Simulation summary

HSE06 on r²SCAN geometries gives an O atom (neighbours Ga at 1.83 Å (which has 4 O), Zn at 1.96 Å (4 O), In at 2.18 Å (3 O); 3.1 Å from the defect) at an O vacancy holding one H (charge 0; as H on metal; the missing O was bonded to 2 In and 1 Zn; nearest metals In at 2.1 Å, Zn at 2.5 Å, In at 2.5 Å, Zn at 2.6 Å and Zn at 3.7 Å) in a-InGaZnO<sub>4</sub> at a low density of 4.75 g/cm³ (remark: a learned potential made the glass; this form is never the stable one in HSE06) a s contribution to the local spin moment in the PAW sphere of 0.009 electrons and a p spin population ρ<sub>p</sub> inside the atom's PAW sphere of 0.062 electrons.